Simulation summary

[r2SCAN] Mn3Ga in Fm-3m: color coordinate L* = 66, a* value = 8, colour coordinate b* = -6, metric chroma C*ab = 10
[r2SCAN] Y2NiRhB2N2 in P-4m2, No. 115: color coordinate L* = 66, a* value = 7, colour coordinate b* = 2, metric chroma C*ab = 7